Calculations on [MoO$_{3}$(C$_{2}$H$_{5}$O$_{2}$)]⁻(aq) (tetrahedral, singlet, ligand bound by 1 alcohol O, protonated at alcohol O; ligand, in any protonation state: ethylene glycol) with B3LYP-D4/C-PCM with no outer waters yield a bond length from Mo to the ligand's alcohol O of 1.886 Å, a shortest bond length from Mo to oxo of 1.739 Å and a longest bond length from Mo to oxo of 1.746 Å.

With r2SCAN+rVV10//rev-vdW-DF2, we obtain for BCl$_{2}$* dissociation to BCl* + Cl* at the (0001) surface of ruthenium (remark: not checked against measurements) a reaction energy (each species adsorbed separately) of -1.08 eV.

Calculations on the reaction Ru(tmm)(CO)3 → Ru(tmm)(CO)2* + CO (Ru(tmm)(CO)3 = tricarbonyl(trimethylenemethane)ruthenium) at a full inhibitor layer of aniline (bound by aniline + OH* → C6H6N* + H2O; 2.7 per nm²), less one molecule per cell, on amorphous TiO$_{2}$ with 4.1 OH/nm² (1.46 nm² cell) with optB88-vdW//r2SCAN+rVV10 (remark: not checked against measurements; an unconfirmed saddle; one patch of a glass that a learned potential made) yield a transition-state energy (relative to the separated reactants) of 0.56 eV, an activation barrier (from the adsorbed state) of 1.47 eV and a shift of the transition-state energy by the inhibitor (inhibited less uninhibited surface, each at its best site) of -0.16 eV.

With rev-vdW-DF2, we obtain for the band of the C-C stretch of CH bonded to two C (mixed with the bend of CH bonded to two C; skeletal bend at Si bonded to C and three O; the 3rd highest in wavenumber of 4 such; one mode per cell) at the reacting site after the step O-H* + SiPh(OMe)3 → O-SiPh(OMe)2* + MeOH on amorphous SiO$_{2}$ with 4.1 OH/nm² (1.5 nm² cell) (remark: not checked against measurements; one small patch, and a learned potential made the glass; the product may have lower forms) an infrared intensity (per cell, field normal to the surface) of 0.0 km/mol.

Calculations on W(CH$_{3}$)Br(ads) on W(110) with RPBE//rev-vdW-DF2 (remark: the same calculation in rev-vdW-DF2 missed its lab check) yield a formation energy (against W(s), HBr(g), CH4(g) and H2(g)) of -0.38 eV.

Calculations on an O atom (neighbours Zn at 1.91 Å (which has 3 O), Zn at 2.00 Å (5 O), Zn at 2.01 Å (3 O), Zn at 2.14 Å (4 O); 2.72 Å from the defect) at an O vacancy holding two H (charge 0; as two H on metals; the missing O was bonded to 1 In, 1 Ga and 2 Zn; nearest metals Ga at 1.8 Å, Zn at 1.8 Å, Zn at 2.5 Å, In at 2.9 Å and Zn at 3.5 Å) in amorphous In-Ga-Zn oxide (In:Ga:Zn = 1:3:6) with HSE06 ΔSCF on r2SCAN geometries (remark: not checked against measurements; a learned potential made the glass; includes a lasting rearrangement of the glass) yield a core-level O 1s binding-energy shift (relative to its element's mean in the defect-free film) of -0.07 eV.

With LAK on r2SCAN geometries, we obtain for an O atom (neighbours Zn at 1.98 Å (which has 4 O), In at 2.12 Å (6 O), In at 2.14 Å (3 O); 3.44 Å from the defect) at an O vacancy holding one H (charge 0; as H on metal; the missing O was bonded to 2 In and 1 Ga; nearest metals Ga at 1.6 Å, In at 1.8 Å, In at 3.2 Å, Ga at 3.2 Å and Zn at 3.5 Å) in amorphous mixed oxide of indium, gallium and zinc in the atomic proportions 2:1:2 (remark: not checked against measurements; a learned potential made the glass; this form is never the stable one in HSE06) an isotropic ¹⁷O hyperfine coupling of -39.3 MHz, a principal ¹⁷O hyperfine value (smallest in size) of -25.3 MHz, a principal ¹⁷O hyperfine value (middle in size) of -25.7 MHz and a principal ¹⁷O hyperfine value (largest in size) of -66.7 MHz.

With PBEsol, we obtain for an Mo adatom on Mo(100) (remark: the same calculation in r2SCAN+rVV10 missed its lab check on barriers; probably depends on the cell's size) a hopping diffusion barrier in the easiest direction of 1.992 eV and a barrier for exchange with a surface atom of 1.539 eV.

With r2SCAN, we obtain for substitutional Os on the Ag site at the maximum of the generalized stacking fault energy (GSFE) curve for 1/6[11$\bar{2}$] slip on the (111) plane in cubic Ag (space group Fm$\bar{3}$m) a Bader charge of Os (on the site nearest the fault plane) of -0.20 e, a distance from Os to its nearest atom (on the site nearest the fault plane) of 2.796 Å, a Bader charge of Os (far from the fault) of -0.21 e, a distance from Os to its nearest atom (far from the fault) of 2.86 Å and a relaxation volume (far from the fault) of -4.3 Å³.

Calculations on the reaction TiCpCl* → TiCl* + (Cp)* on N/Ti-terminated TiN(100) with r2SCAN+rVV10//rev-vdW-DF2 (remark: the same calculation in rev-vdW-DF2 missed its lab check) yield an activation barrier from the adsorbed reactant of 2.25 eV.

With HSE06 ΔSCF on r2SCAN geometries, we obtain for a Ga atom (neighbours O at 1.82, 1.86 and 1.94 Å; H at 1.56 Å; nearest metal Ga at 3.02 Å; 1.56 Å from the defect) at an O vacancy holding one H (charge +1; as H on metal; the missing O was bonded to 3 Ga; nearest metals Ga at 1.8 Å, Ga at 2.3 Å, Ga at 2.8 Å, Ga at 3.0 Å and Ga at 3.1 Å) in amorphous mixed oxide of indium, gallium and zinc in the atomic proportions 1:4:1 (remark: not checked against measurements; a learned potential made the glass; without the cell's charged background, about 0.2 eV higher per unit of positive charge) a core-level Ga 2p binding-energy shift (relative to its element's mean in the defect-free film) of 0.08 eV.

Calculations on a C atom (bonded to 3 H and Si; one of 3 alike) of intact adsorbed SiMe3(NMe2) on clean AlN(10$\bar{1}$0) surface (coverage 1.08 per nm²) with r2SCAN+rVV10 (remark: at best metastable, as a reacted form is lower) yield a bond length C-H of 1.09 Å, a bond length C-Si of 1.86 Å and a height above the adsorbate-free surface's top heavy atom of 2.8 Å.

Calculations on an In atom (bonded to 6 O; 3.83 Å from the defect) (the higher in shift of 2 such) at an O vacancy holding one H (charge +1; as H on metal; the missing O was bonded to 2 In and 1 Zn; nearest metals In at 2.0 Å, In at 2.1 Å, Zn at 2.2 Å, Zn at 3.1 Å and Ga at 3.2 Å) in underdense amorphous InGaZnO$_{4}$ of density 5.24 g/cm³ with r2SCAN (remark: not checked against measurements; a learned potential made the glass; without the cell's charged background, about 0.2 eV higher per unit of positive charge; with the core hole its sign may differ) yield an initial-state In 1s binding-energy shift (relative to its element's mean in the defect-free film) of 0.15 eV and an initial-state In 1s binding-energy shift (relative to the same atom without the defect) of 0.29 eV.

Calculations on a gain peak (mostly the C-C stretch of CH bonded to two C and Ru; the lower in wavenumber of 2 such) in the infrared difference spectrum (after less before, reacting groups only, field normal to the surface, 20 cm-1 line width) of the step Si-H* + RuCp2 → Si-Ru(C5H5)* + CpH on H-passivated Si(100)-2×1 surface made up of H–Si–Si–H dimers (1.2 nm² cell) with r2SCAN+rVV10 (remark: not checked against measurements; this method's intensities are noisy on Si and Ge, and weak ones by twofold or more; the product may have lower forms) yield an infrared intensity gained (per cell, as that of one line of the same height) of 2.6 km/mol.

With DD-PBE0, we obtain for F interstitial in amorphous In-Ga-Zn-O (In:Ga:Zn = 1:3:2) (Fermi level at the conduction band minimum, against ½F2) (remark: a learned potential made the glass; not checked against measurements) a standard deviation over sites of the formation energy (charge -1) of 0.20 eV.

With a collision-limit estimate on ωB97M-V//PBE0-D3(BJ), we obtain for the gas-phase reaction MoCl5(OEt) → MoCl5 + OEt (remark: not checked against measurements; unsure, as CCSD(T) disagrees) a log10 of an upper bound on the high-pressure rate constant in s⁻¹ (200 °C) of 2.2, a log10 of an upper bound on the high-pressure rate constant in s⁻¹ (300 °C) of 5.3 and a log10 of an upper bound on the high-pressure rate constant in s⁻¹ (400 °C) of 7.5.

Calculations on an adlayer of CO on Al/Rh-terminated RhAl(110) (1.01 nm² cell) with rev-vdW-DF2 (remark: not checked against measurements) yield a mean adsorption energy per adsorbate (negative if bound) (1.0 per nm²) of -1.88 eV, a mean adsorption energy per adsorbate (negative if bound) (4.0 per nm²) of -1.86 eV, a mean adsorption energy per adsorbate (negative if bound) (5.9 per nm²) of -1.72 eV, a mean adsorption energy per adsorbate (negative if bound) (7.9 per nm²) of -1.56 eV, a mean adsorption energy per adsorbate (negative if bound) (9.9 per nm²) of -1.32 eV and a mean adsorption energy per adsorbate (negative if bound) (11.9 per nm²) of -1.16 eV.

With HSE06//r2SCAN+rVV10, we obtain for the removal of one surface atom as GeBr2(g) on germanium (100) surface, initially bare with p(2×2) buckled dimers, after adsorption of 1.6 × 10¹⁴ HBr molecules/cm² (1.28 nm² cell) (remark: not checked against measurements; an upper bound) a removal energy (at the easiest site found, with any ligands taken from the surface) of 3.57 eV.

Calculations on wurtzite AlN alloyed with Gd at 33.3% of the cation sites ((0001) film at +3% biaxial strain, one quasi-random Al32Gd16N48 cell, uniform polarization reversal through the layered hexagonal structure) with HSE06 on r2SCAN+rVV10 geometries (remark: 4f levels left out) yield a calculated band gap (at the transition state) of 2.37 eV.

With harmonic transition-state theory on rev-vdW-DF2, we obtain for the reaction AlH(dmap)* → AlH* + dmap* on Cu(111) (dmap: 1-dimethylamino-2-propoxide) (remark: this method missed its lab check on barriers; the saddle has no imaginary mode on a rigid slab; DFT didn't follow the whole path) a log10 of the forward rate constant in s⁻¹ (200 °C) of -5.3, a log10 of the forward rate constant in s⁻¹ (300 °C) of -2.1, a log10 of the forward rate constant in s⁻¹ (400 °C) of 0.1 and a log10 of the backward rate constant in s⁻¹ (300 °C, per site at unit coverages) of 9.8.

With HSE06 ΔSCF on r2SCAN geometries, we obtain for Se on N's site in beta-Si3N4 (space group P63/m) (charge -3, on the N site with 3 Si at 1.73 to 1.74 Å, atom: Si with 3 N at 1.93 to 2.00 Å, 1 Se at 2.30 Å and 2 Si at 2.47 Å, 1.2 Å from the defect) (remark: such values missed their lab check; the frozen core may make Si's shifts 10 to 20% too large) a core-level Si 2p binding-energy shift (relative to the perfect crystal) of -2.56 eV.

Calculations on the intermediate in the aqueous cleavage of the Ga-N bond of Ga(OH)2(H2O)-NHGa(OH)2(H2O) (a cluster model of GaN) by HO2⁻ (keeping its O-O bond) (3 further explicit waters, etchant at 1 mol/L, a path on which the metal first binds the new group; at this point: with the bond whole and a new group other than water on the metal) with B3LYP-D4/C-PCM yield a Ga-N distance (bond to the leaving group) of 1.953 Å.

Calculations on an isolated pair of neutral Na and Kr atoms (lowest electronic state found, relative to the separate atoms) with scalar-relativistic PBE0 (remark: not checked against measurements) yield an interaction energy (1.8 Å apart) of 4.935 eV, an interaction energy (2 Å apart) of 2.439 eV, an interaction energy (2.2 Å apart) of 1.232 eV, an interaction energy (2.4 Å apart) of 0.648 eV, an interaction energy (2.6 Å apart) of 0.362 eV and an interaction energy (2.8 Å apart) of 0.214 eV.

With RPBE//rev-vdW-DF2, we obtain for the transfer of one fluorine atom from adsorbed Mo(NH)F$_{6}$ to the Mo/N-terminated β-Mo$_{2}$N(001) surface to leave adsorbed Mo(NH)F$_{5}$ (remark: this method puts whole depositions too far uphill) a reaction energy (each species adsorbed separately) of -1.31 eV.